| Compound | Space group | Theory | Remark | Result |
|---|---|---|---|---|
| Ti | P6/mmm | vdW-DF-cx | doubtful: the average over energy may be far from the value at the Fermi level itself, and can even change the other way | average DOS within approximately ±0.2 eV of the Fermi level 1.012 states/eV per atom |
| WAu₅ | P2/m | r²SCAN | - | average nearest-neighbor distance around W (CN = 12) 2.879 Å |